{"formula": "GaInPtCa2As3", "sg": "#156", "xc": "phonons alone in PBEsol, at 300 K", "electron MFP at 300 K [nm]": 2.4}
{"formula": "In4Rh3Ru", "sg": "#229", "xc": "phonons alone in PBEsol, at 300 K", "electron MFP at 300 K [nm]": 65.6}
{"formula": "Os2RuHf3", "sg": "#164", "xc": "phonons alone in PBEsol, at 300 K", "electron MFP at 300 K [nm]": 59.0}
{"formula": "NbZr3N4", "sg": "#221", "xc": "phonons alone in PBEsol, at 300 K", "electron MFP at 300 K [nm]": 3.4}
{"formula": "Re2BiO6", "sg": "#15", "xc": "phonons alone in PBEsol, at 300 K", "electron MFP at 300 K [nm]": 8.3}
{"formula": "Ga5CoDy", "sg": "#123", "xc": "phonons alone in r2SCAN, at 300 K", "electron MFP at 300 K [nm]": 12.5}
{"formula": "VMo2", "sg": "P-3m1", "xc": "phonons alone in PBEsol, at 300 K", "electron MFP at 300 K [nm]": 15.9}
{"formula": "Sc4AsSe3", "sg": "#139", "xc": "phonons alone in PBEsol, at 300 K", "electron MFP at 300 K [nm]": 5.5}
{"formula": "Ti4GeB4N", "sg": "P63/mmc", "xc": "phonons alone in PBEsol, at 300 K", "electron MFP at 300 K [nm]": 5.6}
{"formula": "AlCu6Si", "sg": "#25", "xc": "phonons alone in PBEsol, at 300 K", "electron MFP at 300 K [nm]": 15.7}
{"formula": "Ga4BeNiNa2As3", "sg": "#160", "xc": "phonons alone in PBEsol, at 300 K", "electron MFP at 300 K [nm]": 20.4}
{"formula": "MgZn2-type Re2Dy", "xc": "phonons alone in PBEsol, at 300 K", "electron MFP at 300 K [nm]": 3.4}
{"formula": "Zr3LiN4", "sg": "#139", "xc": "phonons alone in PBEsol, at 300 K", "electron MFP at 300 K [nm]": 9.7}
{"formula": "ZrSc2N3", "sg": "#71", "xc": "phonons alone in PBEsol, at 300 K", "electron MFP at 300 K [nm]": 13.6}
{"formula": "V5Ti2C4N3", "sg": "#166", "xc": "phonons alone in PBEsol, at 300 K", "electron MFP at 300 K [nm]": 4.9}
{"formula": "InTi2C MAX phase", "xc": "phonons alone in PBEsol, at 300 K", "electron MFP at 300 K [nm]": 18.8}
{"formula": "Cu3Pd2", "sg": "#139", "xc": "phonons alone in r2SCAN, at 300 K", "electron MFP at 300 K [nm]": 51.5}
{"formula": "NiP2", "sg": "#58", "xc": "phonons alone in PBEsol, at 300 K", "electron MFP at 300 K [nm]": 19.6}
{"formula": "kagome Bi5Ti3Cs", "xc": "phonons alone in PBEsol, at 300 K", "electron MFP at 300 K [nm]": 8.8}
{"formula": "BeTi3B5", "sg": "#189", "xc": "phonons alone in PBEsol, at 300 K", "electron MFP at 300 K [nm]": 20.2}
{"formula": "Ti3CN2", "sg": "#71", "xc": "phonons alone in PBEsol, at 300 K", "electron MFP at 300 K [nm]": 6.2}
{"formula": "NaCl-type DySb", "xc": "phonons alone in PBEsol, at 300 K", "electron MFP at 300 K [nm]": 28.0}
{"formula": "MoTa2CN2", "sg": "#38", "xc": "phonons alone in r2SCAN, at 300 K", "electron MFP at 300 K [nm]": 25.0}
{"formula": "Al3CuNi", "sg": "#63", "xc": "phonons alone in PBEsol, at 300 K", "electron MFP at 300 K [nm]": 22.9}